DFT results

compound & space group & case & theory & average effective mass of holes with the HSE06 hybrid functional [m_e] \\
\hline
tetragonal PbCaSe$_2$ & I4$_1$/amd, no. 141 & carriers: both & HSE06 with spin-orbit coupling where it matters, averaged at 300 K & 0.22 \\